DFT results

cubic AsGa, P substituting for Ga, charge +1, spin 1/2, about C3v symmetry
functional: DD-PBE0 on HSE06 geometries
sum of As atomic spin populations: 0.70 electrons
sum of Ga atomic spin populations: 0.20 electrons
sum of P atomic spin populations: 0.10 electrons

4H-SiC in P63mc, As on Si's site next to interstitial H, 4H polytype, charge +1, spin 1/2, on the quasi-cubic site of Si, about Cs symmetry
functional: r2SCAN on HSE06 geometries
remark: this charge is never the stable one
sum of As atomic spin populations: 0.37 electrons
sum of C atomic spin populations: 0.36 electrons
sum of H atomic spin populations: 0.12 electrons
sum of Si atomic spin populations: 0.16 electrons

quartz (O2Si) in P3221, complex formed by As substituting for Si and interstitial F, charge +1, spin 1/2, about C1 symmetry
functional: PBEsol on HSE06 geometries
sum of As atomic spin populations: 0.00 electrons
sum of F atomic spin populations: 0.47 electrons
sum of O atomic spin populations: 0.53 electrons
sum of Si atomic spin populations: 0.00 electrons